| Crystal | Space group | Case | Method | Remark | Electron affinity (EA) [eV] | experimental value |
|---|---|---|---|---|---|---|
| WSeTe | - | atomically thin sheet | DFT-PBEsol | doubtful | 3.98 | - |
| PbSe | Cmcm | sheet, 3 layers | rev-vdW-DF2 | - | 3.68 | PbSe (Fm-3m): electron affinity = 4.2 eV |
| monoclinic Sn₂AsPCl₂ | Pm, no. 6 | atomically thin sheet, 1-layer-thick film | DFT (LDA) | doubtful | 4.51 | - |
| rhombohedral Sb₂S₃ | R-3m, no. 166 | atomically thin sheet, layer count 3 | PBEsol+D3(BJ) | - | 5.24 | - |
| monoclinic WMoTe₄ | C2/m, no. 12 | atomically thin sheet, layer count 2 | HSE06@PBE | - | 3.38 | - |
| monoclinic WMoO₆ | Pm, no. 6 | atomically thin sheet, layer count 2 | rev-vdW-DF2 | doubtful | 7.21 | - |
| cubic Na₂PtH₆ | Fm-3m, no. 225 | (111) slab, 12.5 Å thick layer | PBE0@PBE | - | 1.48 | - |
| corundum-type In₂O₃ | R-3c, no. 167 | (0001) slab, 7.3 Å thick layer | PBEsol+D3(BJ) | - | 5.11 | In2O3 (Ia-3): electron affinity = 4.5 eV |
| Cu2S | P43212 | (001) surface, 10.4 Å film | PBEsol+D3(BJ) | - | 3.69 | Cu2S (P21/c): electron affinity = 4.25 eV (p-type) |
| rhombohedral Na₂ClBr | R-3m, no. 166 | (11-20) slab, 11.9 Å thick layer | DFT-r2SCAN | - | 1.63 | - |
| Zn2PI | R3m | (11-20) surface, 8.1 Å film | HSE06@PBE | - | 3.15 | - |
| trigonal TlGaSSe | P3m1, no. 156 | atomically thin sheet, 1-layer-thick film | PBE+D3(BJ) | doubtful | 4.64 | - |